Calculated properties

ZrTiSi4 [Amm2], (010) surface, 5.4 Å film
functional: DFT-LDA
density of states within about 0.2 eV of the Fermi level: 0.807 states/eV per atom

MoSi2-type Au₂Al [I4/mmm, #139]
functional: DFT-LDA
density of states within about 0.2 eV of the Fermi level: 0.237 states/eV per atom
mean Fermi velocity: 11.54 10⁵ m/s

face-centered cubic elemental barium
functional: DFT (PBEsol)
density of states within about 0.2 eV of the Fermi level: 1.671 states/eV per atom
mean Fermi velocity: 2.851 10⁵ m/s

(110)-oriented Fe₂RhCo surface [Fm3̄m, #225], 4.1 Å film
functional: DFT (PBEsol)
density of states within about 0.2 eV of the Fermi level: 0.743 states/eV per atom
spin polarisation near the Fermi level: -49.51 %
largest spin moment on one atom: 2.972 μB